With DFT (PBEsol), we obtain for AgGaSnO4 in I-4 (on the lattice of AgScSnO4) (remark: doubtful) a static dielectric constant ε_0 of 10.8.